{"formula": "wurtzite AlN", "sg": "P63mc", "case": "Zr on Al's site next to Zr on Al's site, charge -1, spin 1/2, about Cs symmetry, nucleus: N with 3 Al at 1.87 to 1.88 Å and 2 Zr at 2.17 to 2.62 Å, 2.62 Å from the atom with the most spin", "xc": "HSE", "a_iso(¹⁴N) [MHz]": -1.36, "nitrogen-14 anisotropic hyperfine parameter (A∥ − a)/2 [MHz]": 1.50, "¹⁴N NQCC [MHz]": -1.04, "electric field gradient asymmetry parameter": 0.69, "spin-up minus spin-down electron count in the atom's Voronoi cell [electrons]": 0.044, "p-projected spin magnetization within the atom's PAW sphere [electrons]": 0.012}